According to hybrid DFT (HSE06), a defect pair of a calcium substitutional on yttrium and a calcium substitutional on yttrium (Ca_Y–Ca_Y) in cubic yttrium(III) oxide (charge -1, spin 1/2, on the Y site with 6 O at a mean 2.28 Å and the Y site with 6 O at a mean 2.28 Å, about C1 symmetry, nucleus: Y with 6 O at 2.25 to 2.29 Å, 2.29 Å from the atom with the most spin) (remark: this charge is never the stable one; the isotropic part lacks core polarization) has an yttrium-89 principal hyperfine coupling closest to zero of 7.36 MHz, a ⁸⁹Y hyperfine A-tensor eigenvalue of second-largest magnitude of 7.72 MHz and a largest-magnitude principal value of the ⁸⁹Y hyperfine tensor of 7.99 MHz.
According to r2SCAN+rVV10, an interstitial silver atom (Ag_i) in alpha-arsenic(III) selenide has a Bader charge of the Ag atom in charge state +1 of 0.39 e and a Bader charge of the Ag atom in charge state -1 of 0.24 e.
At the r2SCAN with semicore states level, an O atom (bonded to 1 Ga and 2 Zn at 1.84 to 1.96 Å) (the higher in coupling of 2 such) in amorphous Ga-Zn mixed oxide with a molar Ga-to-Zn ratio of 1:1 (non-defective cell, melt-quench realization 5) (remark: such values missed their lab check; a learned potential made the glass) shows a nuclear quadrupole coupling constant C_Q of ¹⁷O of 5.92 MHz.
At the r2SCAN+rVV10 level, HfO2 (polar orthorhombic Pca2₁) doped with Y on 6.25% of the cation sublattice and charge-balanced by vacancies on 1.56% of O sites (biaxially strained (+1%) (001) film, single Hf30Y2O63 SQS, coherent polarization reversal by exchange of the polar and nonpolar spacer layers) (remark: not checked against measurements) shows a ferroelectric switching barrier of 37.7 meV per formula unit, a ΔE(reversed − initial), same dopant site occupancy of 13.5 meV per formula unit and a spontaneous polarization Ps (half the switched charge along c) of 45.9 μC cm⁻².